Simulation summary

| Formula | Symmetry | Case | Theory | Result |
|---|---|---|---|---|
| orthorhombic ordered CdTe0.75S0.25 | Pmn2_1, orthorhombic | (110)-oriented surface, CdS-terminated, with CdTe beneath, from the bulk band edges | HSE06 | electron affinity 4.17 eV |
| orthorhombic B4 Mn2 W1 | Immm, orthorhombic | neutral B vacancy (V_B), Wyckoff position 4i (0, 0, 0.43), B-rich limit | r2SCAN | unrelaxed formation energy 0.01 eV; change of net moment 1.5 μB |